IrBiP (P21/c) by r²SCAN → iridium 5d occupation number per atom 7.9, occupied Ir 5d band centre relative to the VBM -3.53 eV, bismuth 6s occupation number per atom 1.8, occupied Bi 6s band centre relative to the VBM -11.14 eV, bismuth 6p occupation number per atom 3.1, occupied Bi 6p band centre relative to the VBM -3.40 eV
Ca2PdPt3Sb4 (P-4m2) by r²SCAN → total DOS at the Fermi energy calculated with SOC 0.44 per eV per atom